DFT results

BN [F-43m, #216], (v(B)–C(B)) defect complex, charge +1, spin 3/2, about Cs symmetry, nucleus: B with 4 N at 1.53 to 1.57 Å, 3.08 Å from the atom with the most spin, mean of 2 alike by PBEsol on HSE06 geometries (remark: the sign means little, as η is near 1) → CQ(¹¹B) 0.28 MHz